DFT results

Q: What does isotropic Eliashberg theory in r²SCAN give for monoclinic Cd5In5Mg2 (C2/m)?
A: The Tc (iso. Eliashberg, r2SCAN) is 2.1 K.

Task: estimate the isotropic Eliashberg theory in r²SCAN result for Nb2SnC MAX phase (P63/mmc).
Answer: Tc (iso. Eliashberg, r2SCAN) 1.1 K
Experimentally, Nb2SnC (P63/mmc) has a superconducting temperature of 7.8 K.

Q: What does isotropic Eliashberg theory in r²SCAN give for triclinic Ag4Al2Zn3 (P-1)?
A: The Tc (iso. Eliashberg, r2SCAN) is 0.0 K.

Task: estimate the isotropic Eliashberg theory in r²SCAN result for hexagonal Ni12P7Y2 (P-6).
Answer: Tc (iso. Eliashberg, r2SCAN) 0.2 K

Task: estimate the isotropic Eliashberg theory in r²SCAN result for orthorhombic CuSi4Zr2 (Cmcm).
Answer: Tc (iso. Eliashberg, r2SCAN) 0.0 K

Q: What does isotropic Eliashberg theory in r²SCAN give for hexagonal B4HfV (P6/mmm)?
A: The Tc (iso. Eliashberg, r2SCAN) is 0.2 K.

Task: estimate the isotropic Eliashberg theory in r²SCAN result for monoclinic As2Au (C2/c).
Answer: Tc (iso. Eliashberg, r2SCAN) 2.2 K

Task: estimate the isotropic Eliashberg theory in r²SCAN result for monoclinic P2Pt8Y (C2/m).
Answer: Tc (iso. Eliashberg, r2SCAN) 0.4 K

Task: estimate the isotropic Eliashberg theory in r²SCAN result for HfZrRu2 (Fm-3m).
Answer: Tc (iso. Eliashberg, r2SCAN) 0.0 K

Task: estimate the isotropic Eliashberg theory in r²SCAN result for Lu5SbTe5 (C2/m).
Answer: Tc (iso. Eliashberg, r2SCAN) 0.0 K

Task: estimate the isotropic Eliashberg theory in r²SCAN result for Ho5S7 (C2/m).
Answer: Tc (iso. Eliashberg, r2SCAN) 0.0 K

Q: What does isotropic Eliashberg theory in r²SCAN give for Sc2SbTe (P63/mmc)?
A: The Tc (iso. Eliashberg, r2SCAN) is 0.0 K.

Task: estimate the isotropic Eliashberg theory in r²SCAN result for Zr2BeAs (P21/m).
Answer: Tc (iso. Eliashberg, r2SCAN) 0.0 K

Task: estimate the isotropic Eliashberg theory in r²SCAN result for orthorhombic GaGe3Ti2 (Amm2).
Answer: Tc (iso. Eliashberg, r2SCAN) 0.0 K

Q: What does isotropic Eliashberg theory in r²SCAN give for NaCl-type CHf?
A: The Tc (iso. Eliashberg, r2SCAN) is 0.0 K.

Task: estimate the isotropic Eliashberg theory in r²SCAN result for monoclinic C5Ti6 (C2/m).
Answer: Tc (iso. Eliashberg, r2SCAN) 0.0 K